1. a free-standing (-111) film of 6 cation layers cut from monoclinic (P21/c) ZrO2, with 2 H2O taken up on each face, doped with 2 Al for Zr and 1 O vacancy per 44 Å² cell, dopants in the second cation layer: one-shot HSE06 on r2SCAN+rVV10 orbitals and geometries (remark: not checked against measurements) ΔE$_{sol}$ vs. corundum and monoclinic ZrO$_2$ 1.069 eV per Al
2. gaseous Sn(tBu)(NMe2)3, name: (tert-butyl)tris(dimethylamido)tin: binary-encounter-Bethe (BEB) theory on Hartree-Fock orbitals with an ωB97M-V threshold (remark: this method missed its lab check) maximum total EI cross section 38.0 Å²
3. non-crystalline Ga-Zn oxide of metal composition Ga:Zn = 1:5, O atom (bonded to 3 Zn; 3.07 Å from the defect) at an O vacancy with one H 2.5 Å away (charge -1; as H on metal; the missing O was bonded to 1 Ga and 3 Zn; the metals nearest to the vacant site are Ga at 1.6 Å, Zn at 1.6 Å, Zn at 1.7 Å, Zn at 2.5 Å and Ga at 3.2 Å): DFT-r2SCAN (remark: not checked against measurements; a learned potential made the glass; metals trap two of the electrons, and in HSE06 such forms are almost never as stable as charge +1; without the cell's charged background, about 0.2 eV higher per unit of positive charge; with the core hole its sign may differ) initial-state oxygen 1s core-electron binding energy minus its mean value in the film without defects -0.46 eV, O 1s binding energy shift in the initial-state approximation, relative to the same atom without the defect -0.27 eV
4. Zn$_2$SnO$_4$ (P$_{4122}$) with substitutional Cl_O on 1.56% of O sites, 7.7×10²⁰ /cm³, periodic array of neutral dopants, site beside 3 Zn and 1 Sn, at the undoped r2SCAN lattice, no spin-orbit coupling: TASK on r2SCAN geometries (remark: not checked against measurements) electron–dopant coupling strength (RMS matrix element × cell volume, Δk = 0.63 Å⁻¹, 1.11 eV from the CB edge) 36 eV Å³
5. non-crystalline Ga-Zn oxide of metal composition Ga:Zn = 1:2, O atom (bonded to 1 Ga and 2 Zn; 2.88 Å from the defect) at an O vacancy holding one H (charge -1; as H on metal; the missing O was bonded to 3 Ga; nearest metals Ga at 1.5 Å, Ga at 1.9 Å, Ga at 2.0 Å, Zn at 2.5 Å and Zn at 3.4 Å): LAK on r2SCAN geometries (remark: such values missed their lab check; a learned potential made the glass; it may ionize in a larger cell; metals trap two of the electrons, and in HSE06 such forms are almost never as stable as charge +1) ¹⁷O quadrupolar coupling constant C_Q 3.55 MHz
6. trigonal NTa$_2$ (P$\bar{3}$1m), vacancy-mediated zinc diffusion, substitutional on the Ta site, paired with a Ta vacancy, chemical potentials limited by the elemental phases or spontaneous vacancy formation, competing compounds neglected: DFT-r2SCAN (remark: this method missed its lab check; diffusion in real samples may be far faster) diffusion activation energy at the equilibrium vacancy concentration under Ta-rich conditions 5.93 eV, diffusion activation energy at the equilibrium vacancy concentration under N-rich conditions 4.39 eV
7. dissociation of adsorbed AlI$_3$ into adsorbed AlI$_2$ and I on the Ti-covered, Al-terminated Al$_3$Ti(110) surface (17.9 Ti nm⁻²), 1.4 nm² of surface per periodic cell: rev-vdW-DF2 (remark: this method missed its lab check on clean surfaces' barriers; the surface itself rearranges; the program warned about an electronic state; the saddle is mainly another motion than the bond's breaking; further bonds break past the saddle) apparent activation energy relative to the gas-phase reactant -4.28 eV
8. a-InGaZnO (In:Ga:Zn = 1:3:2), O atom (bonded to 1 In, 1 Ga and 1 Zn; 3.77 Å from the defect) at an O vacancy with one H 2.5 Å away (charge -1; as H on metal; the missing O was bonded to 2 In, 1 Ga and 1 Zn; the metals nearest to the vacant site are In at 1.8 Å, In at 1.9 Å, Ga at 2.3 Å, Zn at 2.5 Å and Zn at 3.7 Å): DFT-r2SCAN (remark: not checked against measurements; a learned potential made the glass; metals trap two of the electrons, and in HSE06 such forms are almost never as stable as charge +1; without the cell's charged background, about 0.2 eV higher per unit of positive charge; with the core hole its sign may differ) initial-state oxygen 1s core-electron binding energy minus its mean value in the film without defects -0.38 eV, O 1s binding energy shift in the initial-state approximation, relative to the same atom without the defect -0.25 eV
9. wurtzite GaN (P6$_3$mc), cadmium substitutional on gallium complexed with a germanium substitutional on gallium, most stable geometry for each charge state: DFT-HSE06 (remark: not checked against measurements) ΔE^f (q = 0, hydrostatic, ΔV/V$_0$ = -1.5%) 133 meV, ΔE^f (q = 0, hydrostatic, ΔV/V$_0$ = +1.5%) -129 meV, change in defect formation energy at -2% biaxial strain in the (001) plane for charge state 0 277 meV, change in defect formation energy at +2% biaxial strain in the (001) plane for charge state 0 -282 meV, ΔE$_{form}$ (-1% strain, uniaxial stress ∥ [100], q = 0, most stable orientation) 41 meV, ΔE$_{form}$ (+1% strain, uniaxial stress ∥ [100], q = 0, most stable orientation) -57 meV
10. InGaZnO$_4$ with an amorphous structure, Ga atom (bonded to 4 O; 3.81 Å from the defect) at an O vacancy with one H 3.5 Å away (charge -1; as H on metal; the missing O was bonded to 3 In and 1 Ga; the metals nearest to the vacant site are In at 1.6 Å, In at 1.8 Å, In at 2.2 Å, Zn at 3.5 Å and Ga at 3.6 Å): DFT-r2SCAN (remark: not checked against measurements; a learned potential made the glass; metals trap two of the electrons, and in HSE06 such forms are almost never as stable as charge +1; without the cell's charged background, about 0.2 eV higher per unit of positive charge; with the core hole its sign may differ) initial-state gallium 1s core-electron binding energy minus its mean value in the film without defects 0.01 eV, Ga 1s binding energy shift in the initial-state approximation, relative to the same atom without the defect 0.02 eV
11. fluorinated monoclinic HfO$_2$($\bar{1}$11) with a surface F density of 18.3 × 10¹⁴ cm⁻², surface F atom (bonded to Hf; 0.5 Å below the adsorbate-free surface's top heavy atom) beside intact adsorbed AsH3, coverage 0.76 × 10¹⁴ cm⁻²: r2SCAN on r2SCAN+rVV10 geometries (remark: the surface is metastable, as it has a lower form; a bond of the surface opens) ground-state Bader charge of F -0.68 e, q$_{Bader}$(F) with the core hole (hole charge included) 0.04 e
12. clean Ge(001)-(2×1) apart from the reaction site, reaction SiH2Cl* → SiHCl* + H* (decomposition of an adsorbed fragment; the group's H moves to a surface Ge atom that is bonded to its site, and its Si atom bonds to a surface Ge atom that is bonded to its site) at neighbouring atoms of two dimers in one row (Ge-SiH2Cl and Ge-Cl), cell cross-section 2.56 nm² parallel to the surface: rev-vdW-DF2//r2SCAN+rVV10 (remark: not checked against measurements; the reference surface relaxed to a lower form) E$_{rxn}$ to the product, at the best site located 0.04 eV
13. orthorhombic IrSi (Pnma), fluorine interstitial, alternative low-energy site, F coordinated by 1 Si, 1.07 Å from the nearest ideal Si position: r2SCAN+rVV10 on rescaled r2SCAN geometries (remark: not checked against measurements) E − E$_{min}$, E$_{min}$ being r2SCAN's most stable F site (1 Si and 1 Ir neighbours, host Si off its ideal sites), without zero-point correction 0.06 eV
14. NH$_3$-induced Si–Si bond breaking in the water-solvated silicon model cluster SiH$_3$-SiH$_3$, plus 3 explicit H2O, etchant conc. 1 M, proceeding directly with no adduct on a path other than the lowest found: PBE0-D3(BJ)/SMD//B3LYP-D4 (remark: this method missed its lab check; rough, as a constrained structure stands in for a saddle) activation free energy at 25 °C (largest rise from the reactants or any earlier minimum) 144.9 kJ/mol
15. *Rh(CH$_2$CHCH$_2$)(CO)$_2$ → *Rh(CH$_2$CHCH)(CO)$_2$ + *H on CO*-precovered Rh(111), 7.9 CO* nm⁻², 1.01 nm² of surface per periodic cell: rev-vdW-DF2 (remark: this method missed its lab check on clean surfaces' barriers; the barrier may be too high, as the path starts above the reactants' lowest state; the layer rearranges into a higher form than its reference, and a lower one may exist) reaction barrier measured from the adsorbed reactant 1.11 eV, apparent activation energy relative to the gas-phase reactant -1.08 eV, coverage-induced shift of the transition-state energy from its clean-surface value, both relative to the gas phase 1.50 eV
16. bare hexagonal La2O3(0001), C atom (bonded to 3 F and C; one of 2 alike) of intact adsorbed hexafluoroacetylacetone (enol), coverage 0.83 per nm²: r2SCAN ΔSCF on r2SCAN+rVV10 geometries (remark: not checked against measurements; a little less sure, as it converged slowly) C 1s core-level shift relative to C bonded to 3 F and C in gas-phase Hhfac, averaged over 2 such atoms -2.20 eV, final-state (screening) part of the C 1s shift (relative to C bonded to 3 F and C in gaseous Hhfac, a mean over 2 such atoms) -1.16 eV
17. amorphous In-Zn oxide (In:Zn = 1:2), O atom (bonded to 2 In and 2 Zn at 2.02 to 2.22 Å), defect-free, quenched sample 3: LAK on r2SCAN geometries (remark: such values missed their lab check; a learned potential made the glass) ¹⁷O quadrupolar coupling constant C_Q 2.09 MHz
18. the aqueous cleavage of the Si-O bond of Si(OH)-O at a corner of the cube Si8O12, whose other corners bear H (a cluster model of SiO2) by acid hydrolysis with H3O⁺, 3 further explicit waters, etchant at 1 mol/L, associative path: LC-ωPBE-D3(BJ)/SMD//B3LYP-D4 (remark: this method missed its lab check; in ωB97M-V/SMD it lies below a neighboring minimum, so is no barrier from that side; probably too high, as the hydronium must stay beside the bond) free energy at 25 °C of the second activated complex (2 hydrogen transfers) relative to the sum of the individual reactant free energies 93.3 kJ/mol
19. reactant complex of the gas-phase protolysis Cu(iPr-amd) + HN(CH3)2 → Cu(N(CH3)2) + HiPr-amd, singlet; HiPr-amd: N,N'-diisopropylacetamidine, iPr-amd: N,N'-diisopropylacetamidinate: PBE0-D3(BJ)//ωB97X-D3(BJ) (remark: not checked against measurements) H(298 K) − ΣH(free reactants, 298 K) -130.1 kJ/mol
20. HCl* → Cl* + H* bond scission on Si-terminated NbSi$_2$ (10$\bar{1}$2) pre-covered with 5.2 Cl nm⁻², 1.53 nm² of surface per periodic cell: optB88-vdW//rev-vdW-DF2 (remark: the same calculation in rev-vdW-DF2 missed its lab check on clean surfaces' barriers; the clean surface's value is doubtful) coverage-induced shift of the transition-state energy from its clean-surface value, both relative to the gas phase 0.15 eV
21. bare AlN(10$\bar{1}$0), band of the C-H stretch of CH3 bonded to N (the highest in wavenumber of 6 such; one mode per cell) at the reacting site after the step Hf(NMe2)4 → Hf(NMe2)3* + NMe2*, cell covering 0.9 square nanometres: DFT-PBEsol (remark: not checked against measurements; the product may have lower forms; rough, from few k-points) infrared intensity per cell, sum of the two in-plane polarizations 3.5 km/mol
22. H-saturated diamond(111) with a single H bonded to each surface C atom, ordered monolayer of the alkene C8H8 (C-H* + R-CH=CH2 → C-CH2CH2R*, R = phenyl), coverage 5.21 molecules nm⁻², 2 per surface cell: rev-vdW-DF2 (remark: this kind of calculation missed its lab check) monolayer thickness d between the uppermost atoms of the uncoated substrate and of the molecules, neglecting H 6.9 angstrom
23. monoclinic O$_2$Zr (P2$_1$/c), nickel substitutional on zirconium, M$_{tot}$ = 2 μ_B at q = -2, M$_{tot}$ = 1 μ_B at q = -3: DFT-r2SCAN (remark: one charge would lose its carrier to a band; this method missed its lab check) E(3-/2-) - E$_{VBM}$ 4.25 eV, E$_{CBM}$ - E(3-/2-) -0.10 eV
24. otherwise uncovered (110) surface of InP, reaction H* + H* → H2(g) (recombinative desorption) at two bonded surface atoms (In-H and P-H), cell cross-section 1.47 nm² parallel to the surface: transition-state theory on r2SCAN+rVV10 (remark: this method missed its lab check on barriers; a higher saddle may lie on the way) log10 of the rate coefficient for crossing the barrier, in s⁻¹, at 400 °C 1.3, log10 of the rate coefficient for crossing the barrier, in s⁻¹, at 550 °C 3.5, log10 of the rate coefficient for crossing the barrier, in s⁻¹, at 700 °C 5.0
25. Ir(111) (clean), band of the antisymmetric N-C stretch of CH3 bonded to N (mixed with the rock of CH3 bonded to N; the higher in wavenumber of 2 such; one mode per cell) at the reacting site before the step SiMe3* → SiMe2* + Me* (earlier: SiMe3(NMe2) dissociates at its bond to NMe2), cell covering 1.0 square nanometres: r2SCAN+rVV10 (remark: not checked against measurements) infrared intensity per cell for polarization perpendicular to the surface 0.0 km/mol
26. ferroelectric LiTaO3 (R3c), Ba on Li's site: DFT-r2SCAN no. of unpaired e⁻ (charge +1) 0.0, no. of unpaired e⁻ (charge 0) 1
27. Ru(0001) + 1/4 ML O (hcp hollows, 2×2), band of the antisymmetric Hf-N stretch of N bonded to two C and Hf (mixed with the skeletal bend at N bonded to two C and Hf; rock of CH3 bonded to N; one mode per cell) at the reacting site after the step Hf(NMe2)4 → Hf(NMe2)3* + NMe2*, cell covering 1.0 square nanometres: rev-vdW-DF2 (remark: such values missed their lab check in r2SCAN+rVV10; the product may have lower forms) ν̃_harm 516 1/cm
28. unsupported 8-cation-layer (101) slab cleaved from ferroelectric o-Hf$_{0.5}$Zr$_{0.5}$O$_2$ (Pca21), c as the polar axis, Hf layers alternating with Zr layers, each surface carrying 1 adsorbed NH$_3$ per 37 Å²: r2SCAN+rVV10 (remark: not checked against measurements; the bare film is only metastable; it may have no barrier to the lower form; sensitive to the arrangement of H; only metastable) ionisation energy minus that of the adsorbate-free film (taken from the bulk valence band edge, mean of both sides) -0.18 eV
29. bare RuAl(110), ordered monolayer of the thiol C11H25NS (R-SH → RS* + ½ H2, R = 11-aminoundecyl), 3.19 molecules per nm², 2 per cell: rev-vdW-DF2 (remark: r2SCAN+rVV10's magnetism here may be an artefact) count of tail torsion angles in the gauche state 0 per cell, average number of bonds anchoring the adsorbate to the surface 2 per molecule, mean molecule–substrate sulfur–ruthenium bond distance 2.34 angstrom
30. a-InGaZnO (In:Ga:Zn = 4:2:3), O atom (bonded to 2 Ga and 1 Zn; 2.80 Å from the defect) at interstitial H (charge -1; as H on metal; nearest metals Zn at 1.6 Å, In at 2.0 Å, Zn at 2.7 Å, Zn at 2.8 Å and Zn at 3.1 Å): HSE06 on r2SCAN geometries (remark: such values missed their lab check; a learned potential made the glass; usually not the lowest form at this charge; includes a lasting rearrangement of the glass) ¹⁷O quadrupolar coupling constant C_Q 5.52 MHz
31. adsorbate-free Si$_{0.5}$Ge$_{0.5}$(100) with p(2×2) dimer buckling, one impact of a neutral 15 eV Ar atom, impinging along the normal, 0.1 Å off the middle of the widest gap between top atoms, lateral distances 0.51 Å to Ge sitting 2.9 Å below the top and 1.52 Å to Ge sitting 4.3 Å below the top, 0 K slab, depths referenced to the host's top atom (positive below, negative above): r2SCAN molecular dynamics (remark: one trajectory, not a mean) potential energy gain after 227.3 fs 5.50 eV, potential energy gain after 311.3 fs 3.20 eV
32. cubic AsB (F$\bar{4}$3m), Cd_B substitutional defect at a 30° Shockley partial with As core, Burgers vector 1/6⟨112⟩, line along ⟨110⟩, glide plane (111), core structure: glide set, with its core atoms paired along the line, one defect per 13.5 Å of line: DFT-r2SCAN (remark: not checked against measurements) ε(0/-1) − E$_{VBM}$ in the bulk 0.16 eV